r²SCAN predicts that a (001) slab of orthorhombic GeSr<sub>2</sub> (space group Pnma, orthorhombic) has an E<sub>surf</sub> of 0.6 J/m2.
r²SCAN gives a (001) slab of spiroffite-type Co<sub>2</sub>O<sub>8</sub>Te<sub>3</sub> an E<sub>surf</sub> of 0.4 J/m2.
r²SCAN predicts that a (001) slab of tetragonal Al<sub>2</sub>GeU (space group P4/mmm, tetragonal) has an E<sub>surf</sub> of 1.2 J/m2.
r²SCAN gives a (111) slab of orthorhombic AlFe<sub>14</sub>Mn (space group Cmmm, orthorhombic) an E<sub>surf</sub> of 2.4 J/m2.
r²SCAN predicts that a (001) slab of tetragonal ordered Ba<sub>0.875</sub>Sr<sub>0.125</sub>WO<sub>4</sub> (space group I-4, tetragonal) has an E<sub>surf</sub> of 0.4 J/m2.
r²SCAN+U gives a (021) slab of monoclinic LaMoO<sub>4</sub> (space group C2/c, monoclinic) an E<sub>surf</sub> of 0.8 J/m2.
r²SCAN gives the (331) surface of Pd2ZrSn (space group Fm-3m) an E<sub>surf</sub> of 1.4 J/m2.
r²SCAN+D4 predicts that a (332) slab of cubic As<sub>3</sub>Y<sub>4</sub> (space group I-43d, cubic) has an E<sub>surf</sub> of 1.2 J/m2.
r²SCAN gives the (010) surface of Ti8C3N4 (space group C2/m) an E<sub>surf</sub> of 1.7 J/m2.
LDA gives a (102) slab of tetragonal MoTa<sub>5</sub> (space group P4/mmm, tetragonal) an E<sub>surf</sub> of 3.0 J/m2.
r²SCAN predicts that a (010) slab of triclinic BaP<sub>10</sub>Si<sub>7</sub> (space group P1, triclinic) (remark: may be polar) has an E<sub>surf</sub> of 0.8 J/m2.
GGA-PBEsol predicts that a (100) slab of tetragonal B<sub>2</sub>Ir<sub>5</sub>Sc<sub>2</sub>Ti (space group P4/mbm, tetragonal) has an E<sub>surf</sub> of 2.8 J/m2.
r²SCAN+rVV10 gives a (021) slab of monoclinic O<sub>3</sub>P<sub>4</sub>S<sub>6</sub> (space group P2<sub>1</sub>/m, monoclinic) an E<sub>surf</sub> of 0.1 J/m2.
r²SCAN+rVV10 predicts that a (31-2) slab of monoclinic Cu<sub>2</sub>Se<sub>2</sub>SnTe<sub>2</sub>Zn (space group C2, monoclinic) has an E<sub>surf</sub> of 0.6 J/m2.
r²SCAN+rVV10 predicts that the (0001) surface of Sb14Te13S8 (space group R-3) has an E<sub>surf</sub> of 0.1 J/m2.
r²SCAN gives a (110) slab of beta-B<sub>4</sub>O<sub>7</sub>Sn an E<sub>surf</sub> of 0.7 J/m2.
r²SCAN+rVV10 gives a (010) slab of monoclinic AuRuSb<sub>6</sub> (space group C2/m, monoclinic) an E<sub>surf</sub> of 0.8 J/m2.
r²SCAN+U gives a (0001) slab of hexagonal Cs<sub>3</sub>F<sub>9</sub>Fe<sub>2</sub> (space group P6<sub>3</sub>/mmc, hexagonal) an E<sub>surf</sub> of 0.2 J/m2.
r²SCAN predicts that a (11-21) slab of hexagonal Cu<sub>2</sub>SnZr (space group P6<sub>3</sub>/mmc, hexagonal) has an E<sub>surf</sub> of 1.6 J/m2.
r²SCAN+rVV10 predicts that a (0001) slab of hexagonal Sb<sub>3</sub>Y<sub>3</sub>Zr<sub>2</sub> (space group P6<sub>3</sub>/mcm, hexagonal) has an E<sub>surf</sub> of 1.5 J/m2.
r²SCAN+rVV10 predicts that the (011) surface of HoAu3(NO2)4(NO3)16 (space group P-1) (remark: may be polar) has an E<sub>surf</sub> of 0.3 J/m2.
r²SCAN predicts that a (100) slab of beta-CO<sub>3</sub>Rb<sub>2</sub> (space group Pnma, orthorhombic) has an E<sub>surf</sub> of 0.3 J/m2.
r²SCAN predicts that the (11-1) surface of La4Ga2O9 (space group P21/c) has an E<sub>surf</sub> of 1.0 J/m2.
r²SCAN+rVV10 predicts that a (310) slab of orthorhombic BiOS (space group Cmce, orthorhombic) has an E<sub>surf</sub> of 0.6 J/m2.
GGA-PBEsol predicts that the (10-13) surface of TiPtAl (space group P63/mmc) has an E<sub>surf</sub> of 1.9 J/m2.
r²SCAN gives a (111) slab of monoclinic Ca<sub>7</sub>Cu<sub>16</sub>MoS<sub>16</sub> (space group C2/m, monoclinic) an E<sub>surf</sub> of 0.4 J/m2.
r²SCAN predicts that the (01-1) surface of Mg16Hf7MoO32 (space group C2/m) has an E<sub>surf</sub> of 1.3 J/m2.
r²SCAN predicts that the (010) surface of CoNb8Mo3O32 (space group P1) (remark: may be polar) has an E<sub>surf</sub> of 0.7 J/m2.
r²SCAN gives a (111) slab of monoclinic Ca<sub>2</sub>NbO<sub>6</sub>Y (space group P2<sub>1</sub>/c, monoclinic) an E<sub>surf</sub> of 1.2 J/m2.
r²SCAN gives Mg8Hg3ReS12 (02-1) (space group P1) (remark: may be polar) an E<sub>surf</sub> of 0.5 J/m2.
r²SCAN+rVV10 predicts that a (01-18) slab of rhombohedral In<sub>3</sub>Te<sub>2</sub> (space group R-3m, rhombohedral) has an E<sub>surf</sub> of 0.4 J/m2.
r²SCAN predicts that the (211) surface of Y2CdIn (space group Fm-3m) has an E<sub>surf</sub> of 1.1 J/m2.